Computed values

- (11-20) Tb2RhAl3 surface [#166]: DFT (r2SCAN) specific surface energy 1.49 J m⁻²
- Sc8RuAg2 [C2/m], (20-1) surface: DFT (r2SCAN) specific surface energy 1.19 J m⁻²
- RbSb2Se4 [P-1], (011) surface: r2SCAN+rVV10 specific surface energy 0.25 J m⁻²
- (211) SrLa2Se4 surface [#122]: r2SCAN+rVV10 specific surface energy 0.83 J m⁻²